Crystal, Space group, Case, Functional, Remark, Result
FeAl2, P4/mmm, "Cu substituting for Fe, 1 in 8", DFT-r2SCAN, doubtful, substitution energy 0.5 eV
Co5CuGa4, P4/mmm, "(101) surface, 11.1 Å film", DFT-r2SCAN, doubtful, mean nearest-neighbour distance 2.433 Å; vertical distance between the film's topmost and bottommost nuclei 10.53 Å; min. internuclear distance 2.382 Å
CoUAs2, P4/nmm, "(100)-oriented surface, 3.9 Å slab", DFT-r2SCAN, doubtful, work function φ 5.0 eV
ScBaAsO5, C2/c, "neutral interstitial Ba (Ba_i), supercell size: 32 atoms", HISS, -, calculated largest spacing between adjacent energy levels near the Fermi level 4.610 eV; calculated E_gap (HOMO-LUMO) 4.610 eV
MgRh2Si, Cmcm, "(001) surface, 10.5 Å film", DFT-PBEsol, -, work function φ 4.2 eV
In3Cu3Ni4, P-3m1, "Au incorporated on the Cu sublattice (Au_Cu) (6-fold site), 1/9 substitution", PET-MAD-S 1.6 (machine-learned potential), -, substitution energy -0.2 eV
L10 RhV, -, -, MS-B86bl, -, calculated band-gap energy 0.0 eV
ZnHgMg2Se4, I-42m, -, DFT-PBEsol, -, formation enthalpy -0.8 eV/atom
Zn2Ni6C, P4/mmm, -, DFT-PBEsol, -, lattice parameter along the a axis 3.697 Å; unit cell dimension c 6.925 Å
InAl2BP4, C2, "Si substituting for B, 1 in 6", DFT-r2SCAN, -, substitution energy -0.7 eV
Ga4Ti2La, -, "(100) slab, thickness: approx. 14 Å, indexing: ordered cell", DFT-PBEsol, -, D(E) averaged from about 0.2 eV below to about 0.2 eV above EF 1.027 states/eV per atom
Zn2CaRb2Se4, C2/m, -, DFT-r2SCAN, -, lattice parameter along the a axis 15.91 Å; unit-cell edge length b 4.160 Å; unit cell dimension c 8.120 Å
Ir2In5, C2/c, "(001) surface, 11.4 Å film", DFT-r2SCAN, -, calculated band-gap energy 0.0 eV
Ga4Ge2SeS, I-4, -, DFT-HSE06, -, calculated band-gap energy 1.3 eV
K2HgSnSe4, I-42m, "(001) surface, 10.4 Å film", vdW-DF-cx, -, CBM depth below vacuum 5.4 eV
La3NPBi, P21/m, -, DFT-r2SCAN, -, min. internuclear distance 2.237 Å
GaZn5Ca6, Cmmm, -, HISS, -, calculated band-gap energy 0.0 eV
CrMgP2O7, C2, -, r²SCAN+rVV10, -, maximum local spin moment 3.372 Bohr magnetons
Nb2Hf2S7Te, Cm, "As incorporated on the S sublattice (As_S) (site 2 of 7), 1/14 substitution", r²SCAN+D3(BJ), -, D(E) averaged from about 0.4 eV below to about 0.4 eV above EF 0.414 states/eV per atom
GaMg8, I4/mmm, -, DFT-PBEsol, -, atomic volume 21 Å^3/atom
YCu4Al2, I4/mmm, "Ni substituting for Cu, 1 in 16", DFT-HSE06, -, substitution energy -0.3 eV
AlP3, R-3m, "(10-11)-oriented surface, 10.2 Å slab", HSE12, -, VBM depth below vacuum 5.2 eV
VNbSb4, Cm, "Ta incorporated on the Nb sublattice (Ta_Nb), 1/6 substitution", DFT-PBEsol, -, D(E) averaged from about 0.4 eV below to about 0.4 eV above EF 0.353 states/eV per atom
Pb6Se3STe2, C2, -, DFT-PBEsol, -, formation enthalpy -0.5 eV/atom
Sb6SSe3Te5, Cm, -, r²SCAN+D4, -, atomic volume 30 Å^3/atom
NbCs2Cl4I2, I4/mmm, "(100)-oriented surface, 11.6 Å slab", DFT-PBEsol, -, D(E) averaged from about 0.2 eV below to about 0.2 eV above EF 1.231 states/eV per atom
Mo3W2Nb, Cmmm, "(010)-oriented surface, 4.7 Å slab", DFT-HSE06, -, work function φ 3.7 eV
PtTe2, P63mc, "sheet, 1 layer", HSE06+D3(BJ), doubtful: it includes the strain energy of another functional's geometry, formation enthalpy -0.2 eV/atom
gallium(II) sulfide, R-3m, "Hf incorporated on the Ga sublattice (Hf_Ga), 1/14 substitution", MACE-MPA-0+D3(BJ) (machine-learned potential), -, substitution energy -0.2 eV
AuZr2B2, Cmmm, "(110)-oriented surface, 6.1 Å slab", DFT-PBEsol, -, work function φ 3.3 eV
Sn5S6Se4, P3m1, -, r²SCAN+D3(BJ), -, lattice parameter along the a axis 3.726 Å; unit cell dimension c 30.30 Å
Sc4In3AlN8, Pmm2, -, r²SCAN+D3(BJ)-ATM, -, calculated largest spacing between adjacent energy levels near the Fermi level 0.724 eV; calculated E_gap (HOMO-LUMO) 0.724 eV